Calculated properties

Formula; Space group; System; Functional; Remark; Result
CaSnF6; Fm-3m; -; hybrid DFT (HSE06); -; calculated direct band gap 8.028 eV
Al3PdCa3Ge2; P31m; Ga(Ge), 1/6 substitution; hybrid DFT (HSE06); -; energy of substitution 0.72 eV
ordered RbAuSe0.5Te0.5; Amm2; (010) slab, d_slab = 10.5 Å; DFT (r2SCAN); doubtful: the cells may differ in a second way, such as a distortion that only some of them made, so their differences needn't come from the stated change; γ_surf 0.16 J/m2
AuZnRbTe2; Cmme; -; MACE-MPA-0 (machine-learned potential); -; volume 35.1 Å3/atom
CuY3O6; P-1; -; DFT (r2SCAN); -; calculated energy gap 1.13 eV
VNiP; P-62m; As substituting for P (3-fold site), 1 in 9; DFT (PBEsol); -; D(E) averaged from about 0.4 eV below to about 0.4 eV above E_F 0.938 states/eV per atom
AlFe5Si4; P4/mmm; -; PBEsol+DMFT; -; "maximum PM-phase persistent d-shell moment 0.142 μ_B; max. d-shell μ_inst 1.558 μ_B; quasiparticle mass enhancement 1.261"
Ta2CS2; -; Va(C) (q = 0) in a sheet, 35 atoms/cell; r2SCAN+SOC; -; E_vac − E_F 5.52 eV
Zr6NO; P-31c; Va(O) (q = 0), 32 atoms/cell; DFT (r2SCAN); -; "avg. 1NN radial relaxation around the defect (+ outward, − inward) 0.026 Å; largest displacement magnitude among host-lattice atoms 0.055 Å"
SrKBrI2; Cmcm; Sr(I) (q = 0), 30 atoms/cell; r2SCAN+rVV10; -; "net spin magnetisation per cell 1 μ_B; largest on-site spin moment 0.161 μ_B"
Na2FrAsS4; I-42m; P(S), 1/16 substitution; r2SCAN+D3(BJ)-ATM; -; "calculated width of the largest electronic gap close to E_F 0.919 eV; calculated ε(lowest unoccupied) − ε(highest occupied) 0.919 eV"
NiFe3Zr2; R-3m; Fe(Zr) (q = 0), 24 atoms/cell; DFT (PBEsol); not the ground state; "D(E) averaged from about 0.4 eV below to about 0.4 eV above E_F 1.127 states/eV per atom; spin polarization ratio near the Fermi energy -22.56 %; largest on-site spin moment 2.512 μ_B"